Compound & Symmetry & System & Functional & Remark & Electronic DOS in a window of about ±0.2 eV centered on the Fermi energy [states/eV per atom] \\
\hline
CaPd$_2$Si$_2$ & I4/mmm & (100) surface, film thickness 6.2 Å & r2SCAN & doubtful & 0.551 \\